First-principles data

HSE06 predicts that the Ge(Si) defect (site 6 of 8) in molybdenum cobalt nickel silicide Mo2Co2Ni3Si8 in R3m (1/24 substitution) has a substitution energy of 0.26 eV.

r2SCAN predicts that the Lu(Y) defect in Y-Co-In compound Y2CoIn8 in Cmmm (1/6 substitution) has a substitution energy of 0.45 eV.

SOGGA gives the Zn(Cu) defect in hafnium copper arsenide Hf2CuAs4 in P-4m2 (1/4 substitution) (remark: doubtful: it includes the strain energy of another functional's geometry) a substitution energy of 0.43 eV.

OFR2 gives the Ta(Ti) defect in titanium molybdenum antimonide Ti2MoSb in P4/mmm (1/16 substitution) a substitution energy of 0.65 eV.